DFT results

TaK3SeTe3 (Cm) (Cm chemical order, 44% hetero-pairs) was studied in DFT-PBEsol, where its CBM effective mass equals 0.97 m0.

CBrN (Pmmn) (at p = 1.5 GPa) was studied in HSE06+D3 (remark: doubtful), where its CBM effective mass equals 0.75 m0.

Ca2LaRuO6 (C2/m) was studied in DFT-r2SCAN, where its CBM effective mass equals 1.06 m0.

GaCaAsO (P63mc) (under +1.5% shear between [0001] and [1-100]) was studied in DFT (LDA), where its CBM effective mass equals 0.12 m0.

cubic CaSiO3 perovskite was studied in DFT (LDA), where its CBM effective mass equals 0.42 m0.

Within DFT-r2SCAN, AlN (F-43m) (at 12 GPa) is found to have a CBM effective mass of 0.37 m0.

HgCdMg2Se4 (I-42m) was studied in DFT-r2SCAN, where its CBM effective mass equals 0.15 m0.

Within HSE06+D3, C10H6Se2 (P-1) (at 1.5 GPa) is found to have a CBM effective mass of 1.17 m0.

Ca2SOCl2 (C2) was studied in TASK, where its CBM effective mass equals 0.77 m0.

Within r2SCAN+rVV10, CaB2F8 (P-3m1) is found to have a CBM effective mass of 0.77 m0.

Al2TeSe2 (P1) was studied in DFT-PBEsol (remark: doubtful), where its CBM effective mass equals 0.40 m0.

Mg3S2Se (P-4m2) was studied in DFT-r2SCAN, where its CBM effective mass equals 0.25 m0.

CsHI2 (I4/mcm) was studied in DFT (LDA), where its CBM effective mass equals 0.69 m0.

Ti2P2O9 (P21/c) was studied in DFT-r2SCAN (remark: doubtful), where its CBM effective mass equals 5.58 m0.

Within GLLB-SC, C8H12 (C2/c) (at p = 2 GPa) is found to have a CBM effective mass of 1.35 m0.

C12H14N4O2 (P21/c) (at p = 6 GPa) was studied in HLE16, where its CBM effective mass equals 2.66 m0.

Zn3Pb2Mg2S7 (Cm) (using the Mg2Cd2Zn3S7 cell parameters) was studied in DFT-PBEsol (remark: doubtful), where its CBM effective mass equals 0.99 m0.

AuTl2K3O2Te (P-4m2) was studied in DFT-PBEsol, where its CBM effective mass equals 0.60 m0.

Within TM, C10H22Cl4Se2Sn (C2/c) (at p = 2 GPa) is found to have a CBM effective mass of 3.23 m0.

Cs2Rb2AuBr2Cl (P2/m) was studied in DFT (LDA) (remark: doubtful), where its CBM effective mass equals 0.56 m0.

LiLa2AuO2Se2 (P-4m2) was studied in DFT-PBEsol, where its CBM effective mass equals 0.25 m0.

CB4Cl6O (R3m) (+1.5% shear strain between [11-20] and [0001]) was studied in DFT (LDA) (remark: doubtful: the result may have an error that comes from the set-up or the analysis), where its CBM effective mass equals 1.90 m0.

Within r2SCAN+SOC, PdK2F6 (Fm-3m) is found to have a CBM effective mass of 2.22 m0.

Within TASK, 1T-PtS2 (P-3m1) (under +2.25% shear between [11-20] and [0001]) (remark: doubtful) is found to have a CBM effective mass of 0.35 m0.